Simulation summary

Within r²SCAN+SOC, SrMg2Rh (R3m) is found to have an energy of formation of -0.2 eV/atom.
Na₂ThPbSeS₃ (Pm) was studied in r²SCAN+SOC, where its energy of formation equals -1.5 eV/atom.